Simulation summary

1. VZn$_2$O$_4$ [Imma, No. 74], Cu on the Zn site (6-fold site), 1 in 8: BEEF-vdW total magnetic moment per cell 3.012 μB, largest on-site spin moment 0.903 μB
2. Al$_{13}$Mn$_4$Si$_4$ [I$\bar{4}$m2, No. 119], Fe on the Mn site, 1 in 8: r2SCAN meta-GGA (remark: doubtful: the cells may be in different spin or electronic states, so their differences needn't come from the stated change) total magnetic moment per cell 4.308 μB, largest on-site spin moment 1.538 μB
3. MgAl2Se4 [I-4], neutral Mg vacancy, 35-atom cell: DFT (PBEsol) total magnetic moment per cell 2 μB, largest on-site spin moment 0.233 μB
4. VBiZn$_2$O$_6$ [P$\bar{1}$, No. 2], P on the O site (site 1 of 6), 1 in 24: r2SCAN+D3(BJ)-ATM total magnetic moment per cell 1 μB, largest on-site spin moment 0.380 μB
5. GaIn$_6$YN$_8$ [P$\bar{4}$2m, No. 111], Hg on the In site (site 3 of 3), 1 in 12: mBEEF total magnetic moment per cell 1 μB, largest on-site spin moment 0.152 μB
6. Rb2ThAg2Se4 [C2/m], Sb substituting for Se (4-fold site), 8.33% Sb: r2SCAN meta-GGA total magnetic moment per cell 1 μB, largest on-site spin moment 0.273 μB
7. Zr$_3$GeO$_8$ [I$\bar{4}$2m, No. 121], Re on the Ge site, 1 in 4: optB86b-vdW total magnetic moment per cell 0.999 μB
8. Bi$_2$CdK$_4$ [R$\bar{3}$m, No. 166], neutral Bi vacancy defect, 28-atom cell: MS-B86bl (remark: doubtful: the moment doesn't fit the electron count, so bands are partly filled on this k-mesh) total magnetic moment per cell 0.750 μB, largest on-site spin moment 0.015 μB